{"formula": "hexagonal Cu₂ZrSn", "sg": "P6₃/mmc, no. 194", "case": "(112̄0) face", "xc": "r²SCAN", "remark": "on (11−20), with the saddle 1.09 eV below the gas", "barrier to splitting gaseous CO2 in r2SCAN [eV]": 0.00}
{"formula": "monoclinic CeNiCu", "sg": "C2/m, no. 12", "case": "(201̄) face", "xc": "r²SCAN", "remark": "on (20−1), with the saddle 2.03 eV below the gas", "barrier to splitting gaseous CO2 in r2SCAN [eV]": 0.00}